Simulation summary

DFT (PBEsol) run on trigonal Sn2GeSeTe2 [P3m1], Va(Sn)^0 defect (next to 6 Te), vs. pure elements, 24 atoms/cell (remark: doubtful) finished: energy of formation = 0.8 eV
PET-OMAD-S (machine-learned potential) run on orthorhombic CaMgSi(010) slab [Pnma], t_film = 8.8 Å finished: surface energy = 1.0 J/m²
DFT (PBEsol) run on monoclinic HfO2(010) slab, t_film = 10.3 Å (remark: doubtful: the cell's symmetry or starting geometry may have kept it from a lower structure) finished: E_vac − E_CBM = 1.7 eV; vs experimental value: HfO2 (phase not stated): electron affinity = 2.5 eV
HSE06@PBE run on zincblende CdSe [F-43m] finished: theoretical widest band gap in the vicinity of the Fermi level = 1.233 eV, theoretical ε(lowest unoccupied) − ε(highest occupied) = 1.233 eV; vs experimental value: band gap = 1.7 eV (zincblende, 300 K)
rev-vdW-DF2 run on orthorhombic ZrPtSi2(100) slab [Pmn21], t_film = 8.1 Å (remark: doubtful: it includes the strain energy of another functional's geometry) finished: surface energy = 1.4 J/m²
PBEsol+D3(BJ) run on rhombohedral AgBiS2(11-20) slab [R-3m], t_film = 8.3 Å finished: IP = 5.2 eV
DFT (PBE) run on Pb3GeSe4, ultrathin sheet (remark: doubtful) finished: E_vac − E_CBM = 3.1 eV
DFT (PBEsol) run on thenardite (Na2SO4) [Fddd], Cd(Na) defect, 1/8 substitution finished: cell spin magnetic moment = 0.999 μ_B, maximum site-projected spin moment = 0.363 μ_B
DFT (PBE) run on tetragonal InBi(100) slab [P4/nmm], t_film = 5.0 Å finished: surface energy = 0.3 J/m²
PBE+D3(BJ) run on rhombohedral Sb2Se3, Va(Sb)^0 defect, 35-atom simulation cell, Se-rich chemical potentials finished: energy of formation = 1.2 eV
DFT (PBEsol) run on hexagonal Mg4AsBr3Cl2 [P-62m] (remark: doubtful) finished: hole effective mass (harmonic mean over directions) = 2.630 m0
DFT (PBE) run on Pd2Ni3, (100) slab, parent-cubic {211} orientation, thickness of about 7 Å, with replacement of the outermost palladium by platinum finished: D(E) averaged from about 0.2 eV below to about 0.2 eV above EF = 1.690 states/eV per atom, spin polarisation near the Fermi level = -75.62 %, maximum site-projected spin moment = 0.827 μ_B
PET-MAD-S 1.6 (machine-learned potential) run on WN [P63mc], neutral W vacancy, 36-atom cell, N-rich finished: energy of formation = 0.8 eV
HSE06@PBE run on Ge2SSe [Pmc21], sheet, 2 layers (remark: doubtful) finished: E_vac − E_CBM = 3.2 eV
DFT (PBE) run on orthorhombic Si7C [Amm2], Sb(Si) defect (site 5 of 5), 1/28 substitution (remark: doubtful) finished: D(E) averaged from about 0.4 eV below to about 0.4 eV above EF = 0.141 states/eV per atom
DFT (PBEsol) run on monoclinic GeSi2N4 [Cc], Va(N)^0 defect (site 4 of 4), vs. pure elements, 28 atoms/cell finished: energy of formation = 5.3 eV
r2SCAN meta-GGA run on monoclinic MgHgZn2S4 [Pm] finished: hole effective mass (harmonic mean over directions) = 0.431 m0, mixing energy relative to HgZnS2 and MgZnS2 in the R3m structure = 0.005 meV/atom
r2SCAN meta-GGA run on monoclinic GaAl2As3 [Cm], Cd(Al) defect, 1/10 substitution finished: lattice parameter a = 6.983 Å, unit-cell parameter b = 12.05 Å, unit cell dimension c = 4.030 Å, avg. dopant–NN distance (4 neighbors) = 2.605 Å, per-atom volume change ΔV/V0 = 1.296 %
DFT (PBE) run on monoclinic InAl4P3As2(010) slab [Cm], t_film = 4.0 Å finished: IP = 5.7 eV
DFT (PBEsol) run on rhombohedral InAlO3 [R3c] finished: hole effective mass (harmonic mean over directions) = 2.705 m0, shear modulus (VRH average) = 101.7 GPa, E_VRH = 257.6 GPa, elastic constant C11 = 376.3 GPa, elastic constant C12 = 157.1 GPa
HSE06 hybrid DFT run on α-NaS finished: theoretical min. direct gap = 2.836 eV
LAK run on rhombohedral LiBiTi2O6 [R3] (remark: doubtful: it includes the strain energy of another functional's geometry) finished: heat of formation = -2.7 eV atom⁻¹
PBE+D3(BJ) run on monoclinic WTeS [C2/m], ultrathin sheet, layer count 1 finished: E_vac − E_CBM = 3.4 eV
DFT (PBEsol) run on Fe3Sn, (0001) slab, ~8 Å thick, outermost Sn replaced by Ga finished: theoretical energy band gap = 0.0 eV
r2SCAN meta-GGA run on Bi2Se3 [Pnma], (100) surface, 17.5 Å film finished: IP = 5.4 eV
r2SCAN meta-GGA run on monoclinic Fe5Pt3Ni4 [Pm] finished: theoretical energy band gap = 0.0 eV
DFT (PBE) run on RuCoNi [P3m1], (11-20) surface, 3.9 Å film finished: surface energy = 2.4 J/m²
PET-OMAD-S (machine-learned potential) run on tetragonal TaVC2(110) slab [P4/mmm], t_film = 6.5 Å finished: surface energy = 1.5 J/m²
DFT-LDA run on orthorhombic TiO2 [Imma], ε_biaxial = +3%, strain plane (100) finished: theoretical widest band gap in the vicinity of the Fermi level = 2.100 eV, theoretical ε(lowest unoccupied) − ε(highest occupied) = 2.100 eV; vs experimental value: unstrained TiO2 (phase not stated): band gap = 3.0 eV (bulk)
DFT (PBEsol) run on beta-Si3N4 finished: theoretical widest band gap in the vicinity of the Fermi level = 4.144 eV, theoretical ε(lowest unoccupied) − ε(highest occupied) = 4.144 eV; vs experimental value: Si3N4 (amorphous): band gap = 5.0 eV (stoichiometric)
DFT (PBEsol) run on trigonal TaWMoN3 [P3m1] finished: lattice parameter a = 2.880 Å, unit cell dimension c = 8.552 Å
DFT (PBE) run on orthorhombic Si4CGe3 [Amm2], Al(Si) defect (next to 2 C), 1/16 substitution finished: D(E) averaged from about 0.4 eV below to about 0.4 eV above EF = 0.149 states/eV per atom